Formula; System; Method; Remark; Result
the reaction CHCHCHC* + O* → CCHCHC* + OH* on Ir(111); -; harmonic transition-state theory on optB88-vdW//rev-vdW-DF2; the same calculation in rev-vdW-DF2 missed its lab check on barriers; "log10 of the forward rate constant in s⁻¹ (200 °C, per site at unit coverages) -1.3; log10 of the forward rate constant in s⁻¹ (300 °C, per site at unit coverages) 1.3; log10 of the forward rate constant in s⁻¹ (400 °C, per site at unit coverages) 3.1; log10 of the backward rate constant in s⁻¹ (300 °C, per site at unit coverages) 1.3"
dissociation step *Mo(CH2CHCH2)(CO) → *Mo(CO) + *CH2CHCH2 on the (110) facet of Mo; -; harmonic transition-state theory on optB88-vdW//rev-vdW-DF2; the same calculation in rev-vdW-DF2 missed its lab check on barriers; "log10 of the forward rate constant in s⁻¹ (200 °C) 6.6; log10 of the forward rate constant in s⁻¹ (300 °C) 7.7; log10 of the forward rate constant in s⁻¹ (400 °C) 8.5; log10 of the backward rate constant in s⁻¹ (300 °C, per site at unit coverages) 10.1"
reaction Al(dmap)Cl* → AlCl* + dmap* on Al-terminated θ-CuAl2(001); dmap: 1-dimethylamino-2-propoxide; harmonic transition-state theory on r²SCAN+rVV10//rev-vdW-DF2; "the same calculation in rev-vdW-DF2 missed its lab check on barriers; DFT didn't follow the whole path"; "log10 of the forward rate constant in s⁻¹ (200 °C) 0.7; log10 of the forward rate constant in s⁻¹ (300 °C) 2.8; log10 of the forward rate constant in s⁻¹ (400 °C) 4.2; log10 of the backward rate constant in s⁻¹ (300 °C, per site at unit coverages) 5.8"
RhCl(PF3)2(a) → RhCl(PF3)(a) + PF3(a) on hydrogen-precovered rhodium (111) at 5.1 H nm⁻²; 1.57 nm² of surface per periodic cell; harmonic transition-state theory on r²SCAN+rVV10//rev-vdW-DF2; "the same calculation in rev-vdW-DF2 missed its lab check on clean surfaces' barriers; it may split as it lands; the slab's lower magnetic state isn't used; may be too fast, as any rise to the separated fragments isn't counted"; "log10 of the forward rate constant in s⁻¹ (200 °C) 9.6; log10 of the forward rate constant in s⁻¹ (300 °C) 10.2; log10 of the forward rate constant in s⁻¹ (400 °C) 10.6"
the reaction Co(CH2CHCH2)* + H* → Co* + CH3CHCH2* on Co/Si-terminated CoSi(100); -; harmonic transition-state theory on r²SCAN+rVV10//rev-vdW-DF2; "the same calculation in rev-vdW-DF2 missed its lab check on barriers; the energy of spin polarization is rev-vdW-DF2's; may be too high, as its change with spin is borrowed; the saddle is only one stage's, and another may be higher; DFT didn't follow the whole path; the saddle is mainly another motion than the bond's breaking; the slab's lower magnetic state isn't used"; "log10 of the forward rate constant in s⁻¹ (200 °C, per site at unit coverages) -0.6; log10 of the forward rate constant in s⁻¹ (300 °C, per site at unit coverages) 1.8; log10 of the forward rate constant in s⁻¹ (400 °C, per site at unit coverages) 3.4; log10 of the backward rate constant in s⁻¹ (300 °C, per site at unit coverages) 8.6"
SiHCl2_ads → SiCl2_ads + H_ads on silicon-terminated tetragonal WSi2(112); -; harmonic transition-state theory on r²SCAN+rVV10//rev-vdW-DF2; the same calculation in rev-vdW-DF2 missed its lab check on barriers; "log10 of the forward rate constant in s⁻¹ (200 °C) 5.7; log10 of the forward rate constant in s⁻¹ (300 °C) 6.8; log10 of the forward rate constant in s⁻¹ (400 °C) 7.6; log10 of the backward rate constant in s⁻¹ (300 °C, per site at unit coverages) 3.4"
Hf(NH)Cl(a) → HfNCl(a) + H(a) on HfN(100)-Hf/N; -; harmonic transition-state theory on rev-vdW-DF2; "this method missed its lab check on barriers; the program warned about an electronic state; the barrier may be too low, as DFT didn't follow the whole path"; "log10 of the forward rate constant in s⁻¹ (200 °C) 1.8; log10 of the forward rate constant in s⁻¹ (300 °C) 3.7; log10 of the forward rate constant in s⁻¹ (400 °C) 5.0; log10 of the backward rate constant in s⁻¹ (300 °C, per site at unit coverages) 7.2"
dissociation of adsorbed AlH3(N(CH3)3) into adsorbed AlH2(N(CH3)3) and an adsorbed H atom on the Al/Ni-terminated (110) surface of NiAl; -; harmonic transition-state theory on r²SCAN+rVV10//rev-vdW-DF2; the same calculation in rev-vdW-DF2 missed its lab check on barriers; "log10 of the forward rate constant in s⁻¹ (200 °C) 12.5; log10 of the forward rate constant in s⁻¹ (300 °C) 12.7; log10 of the forward rate constant in s⁻¹ (400 °C) 12.7; log10 of the backward rate constant in s⁻¹ (300 °C, per site at unit coverages) 11.0; log10 of the reaction probability per collision from the gas (300 °C) 0.0"
reaction Ti(CH3CH(CH3)O)2(NH2)* + H* → Ti(CH3CH(CH3)O)(NH2)* + CH3CH(CH3)OH* on N/Ti-terminated TiN(100); -; harmonic transition-state theory on rev-vdW-DF2; "this method missed its lab check on barriers; the saddle is only one stage's, and another may be higher; DFT didn't follow the whole path"; "log10 of the forward rate constant in s⁻¹ (200 °C, per site at unit coverages) -3.9; log10 of the forward rate constant in s⁻¹ (300 °C, per site at unit coverages) -0.8; log10 of the forward rate constant in s⁻¹ (400 °C, per site at unit coverages) 1.3; log10 of the backward rate constant in s⁻¹ (300 °C, per site at unit coverages) 9.8"
reaction of adsorbed Ti(C2H5)Cl3 with adsorbed H to give adsorbed TiCl3 and adsorbed C2H6 on Al-terminated γ-TiAl(110); -; harmonic transition-state theory on r²SCAN+rVV10//rev-vdW-DF2; "the same calculation in rev-vdW-DF2 missed its lab check on barriers; a much lower path may exist; the slab's lower magnetic state isn't used"; "log10 of the forward rate constant in s⁻¹ (200 °C, per site at unit coverages) -1.2; log10 of the forward rate constant in s⁻¹ (300 °C, per site at unit coverages) 1.4; log10 of the forward rate constant in s⁻¹ (400 °C, per site at unit coverages) 3.3"
reaction Ru(EtCp)* + O* → Ru(cyclo[C(CHCH3)CHCHCHCH])* + OH* on Ru(10-11); -; harmonic transition-state theory on r²SCAN+rVV10//rev-vdW-DF2; "the same calculation in rev-vdW-DF2 missed its lab check on barriers; the barrier may be too low, as DFT didn't follow the whole path"; "log10 of the forward rate constant in s⁻¹ (200 °C, per site at unit coverages) -2.3; log10 of the forward rate constant in s⁻¹ (300 °C, per site at unit coverages) 0.4; log10 of the forward rate constant in s⁻¹ (400 °C, per site at unit coverages) 2.3; log10 of the backward rate constant in s⁻¹ (300 °C, per site at unit coverages) 0.4"
cyclo[CH(SiH2)CHCHCHCH]* → cyclo[CH(SiH)CHCHCHCH]* + H* on the Si-terminated (10-12) surface of TaSi2; -; harmonic transition-state theory on optB88-vdW//rev-vdW-DF2; the same calculation in rev-vdW-DF2 missed its lab check on barriers; "log10 of the forward rate constant in s⁻¹ (200 °C) 4.7; log10 of the forward rate constant in s⁻¹ (300 °C) 6.2; log10 of the forward rate constant in s⁻¹ (400 °C) 7.3; log10 of the backward rate constant in s⁻¹ (300 °C, per site at unit coverages) 6.7"
SiBr2CH3(ads) → CH3(ads) + SiBr2(ads) on C49-TiSi2(021) (Si termination, a < c < b); -; harmonic transition-state theory on rev-vdW-DF2; "this method missed its lab check on barriers; a lower path, on which other bonds change too, may exist"; "log10 of the forward rate constant in s⁻¹ (200 °C) -3.1; log10 of the forward rate constant in s⁻¹ (300 °C) -0.4; log10 of the forward rate constant in s⁻¹ (400 °C) 1.6; log10 of the backward rate constant in s⁻¹ (300 °C, per site at unit coverages) -2.8"
the reaction Ni(CH2CHCH2)* → Ni(CH2CCH2)* + H* on Ni-terminated δ-Ni2Si(100) (axes b < a < c); -; harmonic transition-state theory on rev-vdW-DF2; "this method missed its lab check on barriers; the barrier may be too low, as DFT didn't follow the whole path"; "log10 of the forward rate constant in s⁻¹ (200 °C) 3.7; log10 of the forward rate constant in s⁻¹ (300 °C) 5.4; log10 of the forward rate constant in s⁻¹ (400 °C) 6.6; log10 of the backward rate constant in s⁻¹ (300 °C, per site at unit coverages) 9.6"
CH3CCHCCH2(a) → CH3CCHCCH(a) + H(a) on CoAl(110)-Al/Co; -; harmonic transition-state theory on RPBE//rev-vdW-DF2; -; "log10 of the forward rate constant in s⁻¹ (200 °C) 11.4; log10 of the forward rate constant in s⁻¹ (300 °C) 11.7; log10 of the forward rate constant in s⁻¹ (400 °C) 12.0; log10 of the backward rate constant in s⁻¹ (300 °C, per site at unit coverages) 5.3"
RuH2(PF3)4(a) → RuH2(PF3)3(a) + PF3(a) on the (110) face of CsCl-prototype RuSi terminated by both Ru and Si; -; harmonic transition-state theory on RPBE//rev-vdW-DF2; the reactant is unbound in this method, so this means little; "log10 of the forward rate constant in s⁻¹ (200 °C) 10.4; log10 of the forward rate constant in s⁻¹ (300 °C) 10.9; log10 of the forward rate constant in s⁻¹ (400 °C) 11.2"
the reaction Al(CH3CH(CH2)CH3)Cl* → Al(CH3CH(CH2)CH3)* + Cl* on Al-terminated Al3Ti(110); -; harmonic transition-state theory on optB88-vdW//rev-vdW-DF2; the same calculation in rev-vdW-DF2 missed its lab check on barriers; "log10 of the forward rate constant in s⁻¹ (200 °C) 10.3; log10 of the forward rate constant in s⁻¹ (300 °C) 10.7; log10 of the forward rate constant in s⁻¹ (400 °C) 11.0; log10 of the backward rate constant in s⁻¹ (300 °C, per site at unit coverages) 12.9"
the reaction Si2Cl6* → 2 SiCl3* on Si-terminated Mo5Si3(110); -; harmonic transition-state theory on RPBE//rev-vdW-DF2; "the path may rise further; a lower path, on which other bonds change too, may exist; only an estimate, as no saddle converged; the reactant is unbound in this method, so this means little"; "log10 of the forward rate constant in s⁻¹ (200 °C) -2.3; log10 of the forward rate constant in s⁻¹ (300 °C) 0.1; log10 of the forward rate constant in s⁻¹ (400 °C) 1.8"
SiH2CH3(ads) → SiHCH3(ads) + H(ads) on hexagonal MoSi2(10-11) (Si termination); -; harmonic transition-state theory on rev-vdW-DF2; this method missed its lab check on barriers; "log10 of the forward rate constant in s⁻¹ (200 °C) 10.6; log10 of the forward rate constant in s⁻¹ (300 °C) 11.0; log10 of the forward rate constant in s⁻¹ (400 °C) 11.3; log10 of the backward rate constant in s⁻¹ (300 °C, per site at unit coverages) 6.5"
CH2NC(a) → CHNC(a) + H(a) on the Co(0001) facet; -; harmonic transition-state theory on RPBE//rev-vdW-DF2; -; "log10 of the forward rate constant in s⁻¹ (200 °C) 6.1; log10 of the forward rate constant in s⁻¹ (300 °C) 7.2; log10 of the forward rate constant in s⁻¹ (400 °C) 8.0; log10 of the backward rate constant in s⁻¹ (300 °C, per site at unit coverages) 9.2"
the reaction Al(CH3)2ClF* + RhF5* → Rh(CH3)F5* + Al(CH3)ClF* on Al/Rh-terminated RhAl(110); -; harmonic transition-state theory on r²SCAN+rVV10//rev-vdW-DF2; "the same calculation in rev-vdW-DF2 missed its lab check on barriers; only an estimate, as no saddle converged; further bonds break past the saddle"; "log10 of the forward rate constant in s⁻¹ (200 °C, per site at unit coverages) 1.1; log10 of the forward rate constant in s⁻¹ (300 °C, per site at unit coverages) 3.1; log10 of the forward rate constant in s⁻¹ (400 °C, per site at unit coverages) 4.5; log10 of the backward rate constant in s⁻¹ (300 °C, per site at unit coverages) 13.1"
surface decomposition of SiClI3* to SiI3* + Cl* on the Si termination of NiSi2(111); -; harmonic transition-state theory on optB88-vdW//rev-vdW-DF2; "the same calculation in rev-vdW-DF2 missed its lab check on barriers; a lower path, on which other bonds change too, may exist"; "log10 of the forward rate constant in s⁻¹ (200 °C) 6.0; log10 of the forward rate constant in s⁻¹ (300 °C) 7.3; log10 of the forward rate constant in s⁻¹ (400 °C) 8.2; log10 of the backward rate constant in s⁻¹ (300 °C, per site at unit coverages) -3.9; log10 of the reaction probability per collision from the gas (300 °C) -3.1"
CH2OH(a) → CHOH(a) + H(a) on IrAl(110)-Al/Ir; -; harmonic transition-state theory on RPBE//rev-vdW-DF2; -; "log10 of the forward rate constant in s⁻¹ (200 °C) 6.7; log10 of the forward rate constant in s⁻¹ (300 °C) 7.8; log10 of the forward rate constant in s⁻¹ (400 °C) 8.5; log10 of the backward rate constant in s⁻¹ (300 °C, per site at unit coverages) 2.7"
(CH3)3CNH2(a) → (CH3)3CNH(a) + H(a) on the W(110) facet; -; harmonic transition-state theory on optB88-vdW//rev-vdW-DF2; the same calculation in rev-vdW-DF2 missed its lab check on barriers; "log10 of the forward rate constant in s⁻¹ (200 °C) 5.3; log10 of the forward rate constant in s⁻¹ (300 °C) 6.6; log10 of the forward rate constant in s⁻¹ (400 °C) 7.5; log10 of the backward rate constant in s⁻¹ (300 °C, per site at unit coverages) -1.2; log10 of the reaction probability per collision from the gas (300 °C) 0.0"